First-principles data

* hexagonal C2MgSSc4 (P-6m2), Vac(S) (q = 0) center, supercell of 32 atoms: OFR2 electronic density of states near the Fermi level (within about 0.4 eV) 0.583 states/eV per atom
* monoclinic sodium titanium oxide (Na2TiO3) (C2/c): HSE formation energy per atom -2.58 eV per atom; vs observed: Na2TiO3 (phase not stated): formation enthalpy = -1551.6 kJ/mol (298.15 K)